Calculated properties

wurtzite beryllium oxide (P63mc), Ru interstitial defect / DD-RSH-CAM / d_min(Ru–Be), q = -1 1.85 angstrom / d_min(Ru–Be), q = -2 1.88 angstrom / d_min(Ru–Be), q = -4 1.91 angstrom